monoclinic NbWS<sub>2</sub>Se<sub>2</sub> (space group Pm), uniaxially strained by +1.5% along [010]
functional: PBE+D3(BJ)
density of states N(E) averaged over approximately E<sub>F</sub> ± 0.4 eV: 0.376 states/eV per atom
ΔE vs. the undeformed cell: 2.204 meV per atom
uniaxial stress σ (positive in tension): 2.511 GPa

trigonal HfV<sub>4</sub>S<sub>5</sub>Se<sub>5</sub> (space group P3m1), at 4 GPa
functional: rSCAN
density of states N(E) averaged over approximately E<sub>F</sub> ± 0.4 eV: 0.465 states/eV per atom
degree of spin polarisation around E<sub>F</sub>: 56.26 %
highest spin moment of any atom: 1.222 μB